DFT results

Calculations on a nanosheet of 1T-HfS2 (1 ML) with optB88-vdW yield an electron affinity of 5.35 eV.

With revTPSS, we obtain for the (10-10) surface of α-NaS (slab thickness = 17.7 Å) an electron affinity of 3.24 eV.

With DFT-LDA, we obtain for the (010) surface of zuktamrurite (FeP2) (slab thickness = 11.2 Å) (remark: doubtful) an electron affinity of 5.37 eV.

With DFT-LDA, we obtain for a (11-20) film of CaPbTe2 (about 9 Å thick ({110} on the underlying cubic axes)) an electron affinity of 3.39 eV.

Calculations on the (11-20) surface of GaAlP2 (R3m, rhombohedral) (slab thickness = 7.8 Å) with GGA-PBE yield an electron affinity of 4.22 eV.

Calculations on the (110) surface of Si3C2Ge (C2221, orthorhombic) (slab thickness = 4.6 Å) with DFT-LDA yield an electron affinity of 4.40 eV.

In the lab, Al2O3 (amorphous) shows an electron affinity of 3 eV. With DFT-LDA, we obtain for the (110) surface of θ-Al2O3 (C2/m, monoclinic) (slab thickness = 11.3 Å) an electron affinity of 3.04 eV.

With rev-vdW-DF2, we obtain for a sheet of GeSb2Se2Te2 (R3m) (1 layer) (remark: doubtful) an electron affinity of 5.09 eV.

With HSE06 hybrid DFT, we obtain for a sheet of GeBiGaSe4 an electron affinity of 4.63 eV.

Measurements on Nb2O5 (phase not stated) find an electron affinity of 4.25 eV (from conduction band minimum versus vacuum). With GGA-PBE, we obtain for the (100) surface of R-Nb2O5 (slab thickness = 6.5 Å) an electron affinity of 3.88 eV.

Measurements on Si3N4 (amorphous) find an electron affinity of 2 eV. Calculations on the (0001) surface of beta-Si3N4 (P63/m, hexagonal) (slab thickness = 5.8 Å) with GGA-PBEsol yield an electron affinity of 3.94 eV.

In experiments on SiO2 (amorphous), the electron affinity is 0.9 eV (300 K, approximate). With GGA-PBEsol, we obtain for the (0001) surface of α-quartz SiO2 (P3221) (5.5 Å film) an electron affinity of 4.86 eV.

Calculations on a nanosheet of SnGeSSe (Pm, monoclinic) (layer count 2) with DFT-LDA (remark: doubtful) yield an electron affinity of 4.18 eV.

Calculations on the (010) surface of Si2N2O (Cmc21, orthorhombic) (slab thickness = 11.0 Å) with HSE06@PBE yield an electron affinity of 2.92 eV.

Calculations on a nanosheet of ScSb3STe5 with HSE06 hybrid DFT (remark: doubtful) yield an electron affinity of 3.89 eV.

Calculations on the (11-20) surface of Ga2AlAs3 (P3m1, trigonal) (slab thickness = 10.2 Å) with HSE06@PBE yield an electron affinity of 4.02 eV.